Simulation summary

Formula	System	Method	Remark	Result
near-interface O vacancy in SiO₂/Si(001)	in the silicon, 0.3 Å away from interface 1	HISS	one site in one model; one charge is only metastable; the same calculation in HSE06 missed its lab check	transition level above valence band of Si (+1/0) -2.75 eV
V_O near the interfaces of a HfO₂/SiO₂ bilayer on Si(110)	in amorphous SiO₂, 0.2 Å from interface 1 with the upper Si(110) face, site coordinated by 2 Si	HISS	one site in one model; one charge is only metastable; the same calculation in HSE06 missed its lab check	transition level above valence band of Si (+1/0) -2.38 eV; transition level above valence band of Si (0/-1) 3.38 eV